When zirconium silicon selenide (space group No. 129) is calculated with r2SCAN+rVV10, the crystal density is 5.92 g cm⁻³, the E_coh is 5.74 eV/atom and the DOS at the Fermi level is 0.09 per eV per atom. As measured, ZrSiSe (P4/nmm) has a density of 5.98 g/cm³ (tetragonal, X-ray density).
We ran DFT-r2SCAN on K2SrBr3Cl (space group No. 5) and found that its crystal density is 3.34 g cm⁻³, its signed distance to the hull of all other phases (positive above) is 36 meV per atom and its E_coh is 3.49 eV/atom.
When Cs2BeO2 (space group P21/c) is calculated with DFT-HSE06, the computed min. direct gap is 4.42 eV.
We ran DFT-r2SCAN on Ni3ZnB2 (space group No. 12) and found that its E_form is -0.29 eV/atom.
We ran DFT-r2SCAN on Y3PdAg2In3 (space group P-62m) and found that its total magnetic moment per atom is 0.00 μ_B/atom.
We ran r2SCAN+rVV10 on Cr2BrCl2F (space group No. 6) and found that its E_form is -1.57 eV/atom.
We ran DFT-PBE on RbPd2P2 (space group No. 139) and found that its total magnetic moment per atom is 0.00 μ_B/atom.
We ran HSE06+D3 on ordered Ga0.25Al0.75As (space group No. 156) and found that its total magnetic moment per atom is 0.00 μ_B/atom.
When MoS2 doped to 10^19.4 cm⁻³ with niobium and grown at 1100 °C with the anion chemical potential a fraction 0.9 of the way from the anion-poor to the anion-rich limit is calculated with our DFT code (r2SCAN) (remark: an upper limit), the log10(compensating charge concentration [cm^-3]) is 12.
We ran DFT-r2SCAN on the (010) surface of NaHgPO4 (space group Cmcm) and found that its surface formation energy is 0.35 J/m^2.
When an YCuSe2(001) slab (space group No. 10) is calculated with r2SCAN+rVV10, the surface formation energy is 0.40 J/m^2.
When Ga3InP3As on Ga3InAs4 at −1.2% strain, cation first is calculated with HSE06 with PBE spin-orbit shift and PBE potential alignment (remark: positive if it keeps its carrier in the second material), the VBO is 0.278 eV and the ΔEc is 0.370 eV.
We ran RPBE on a NpPd3(100) slab (space group No. 221) and found that its Ead of C using RPBE is 2.47 eV, its Ead of O using RPBE is -1.26 eV and its RPBE adsorption energy difference E_ads(C) − E_ads(O) is 3.73 eV.
When B-type CoSi2/Si (Cu first, doping 3 × 10²⁰ cm⁻³) is calculated with our DFT code (r2SCAN), the Fermi-level penetration into the slab's own bands is 0.00 eV, the log₁₀ of the contact resistivity for n-type doping is -9.06 Ω cm² and the common logarithm of the p-contact specific contact resistance is -8.67 Ω cm².
When Li3AlTe3 (space group Pm) is calculated with DFT-r2SCAN, the total magnetic moment per atom is 0.00 μ_B/atom.
When CuI-based alloy (CuBr fraction: 10%, dopant: S, doping level: 10^18/cm³, growth temp.: 250 °C, anion share: 0.6) is calculated with VASP (PBEsol with hybrid band edges), the log10 hole carrier concentration (cm-3) is 18.43, the acceptor transition level relative to the VBM is 0.354 eV, the log10(compensating charge concentration [cm^-3]) is 17.9, the log₁₀ of the solute saturation concentration in cm⁻³ is 17.01 and the supersaturation of the dopant is 0.0524 eV.
When CuCr2O7 (space group C2/c) is calculated with r2SCAN+U, the crystal density is 3.23 g cm⁻³.
We ran DFT-HSE06 on WOS2 (space group No. 20) and found that its computed min. direct gap is 2.00 eV.
When Sr2Ni3 (space group No. 164) is calculated with DFT-PBE, the E_form is -0.10 eV/atom.
When Ge–45% Si alloy with aluminum doping of 10^17.8 cm⁻³, grown at 600 °C under a hydrogen partial pressure of 10^−1 bar and post-annealed at 300 °C is calculated with HSE (25% exact exchange in Si, 33% in Ge) defect energies with mass action, the log10 hole carrier concentration (cm-3) is 17.72 and the supersaturation of the dopant is -0.542 eV.
When Pb2CdI6 (space group No. 162) is calculated with r2SCAN+rVV10, the volume is 40.6 Å3/atom.
When a neutral Zn vacancy in Zn6S5 (space group I-4m2) is calculated with DFT-r2SCAN, the vacancy-induced change in total magnetic moment is 0.00 μB.
We ran DFT-HSE06 on 3-fold VO beside both dopants in (Ti, Mg) co-doped polar HfO2 with Δμ(O) = −4.5 eV and found that its optical ionization energy of the first trapped electron is 3.78 eV and its BE is 1.95 eV.
When RhIr4CuIn2B2 (space group No. 127) is calculated with DFT-r2SCAN, the E_form is -0.21 eV/atom.
When KNbTe2 (space group No. 194) is calculated with DFT-HSE06, the computed energy gap is 0.96 eV.
When TlPb2O2Br3 (space group C2/m) is calculated with DD-r2SCANH with spin-orbit coupling, the computed energy gap is 2.96 eV.
We ran DFT-r2SCAN on Rb2H2TeO5 (space group P-1) and found that its self-trapped hole (STH) binding energy is 1.23 eV and its position of the hole polaron level relative to the valence band edge is 2.98 eV.
When HgCd2Cl6 (space group R-3m) is calculated with r2SCAN+rVV10, the volume is 24.9 Å3/atom.
When a LaIr3B2(20-1) slab (space group No. 12) is calculated with DFT-r2SCAN, the surface formation energy is 1.40 J/m^2.
When K2YbI2Br2 (space group No. 55) (NSP calculation) is calculated with r2SCAN+rVV10, the E_form is -1.87 eV/atom.
When AlTeI (space group No. 58) is calculated with DFT-HSE06, the computed energy gap is 3.06 eV.
We ran r2SCAN+rVV10 on Na2BiTaO6 (space group R3) and found that its total magnetic moment per atom is 0.00 μ_B/atom.